Experimentally, Ni (Fm-3m) has a mean surface energy of 2.28 J/m² (solid-vapor surface). At the DFT-PBE level, a Ni(110) slab (slab thickness = 6.2 Å) shows a surface energy of 2.3 J/m². According to SevenNet-0 (machine-learned potential), an ordered Mg0.25Zn0.75O(010) slab [Cm] (slab thickness = 6.6 Å) has a surface energy of 1.0 J/m². According to DFT-PBE, a GeSe2(110) slab [I-42d] (slab thickness = 12.9 Å) has a surface energy of 0.4 J/m². According to DFT (LDA), a HgCo2Ti(110) slab [Fm-3m] (slab thickness = 4.3 Å) (remark: doubtful: it includes the strain energy of another functional's geometry) has a surface energy of 1.8 J/m².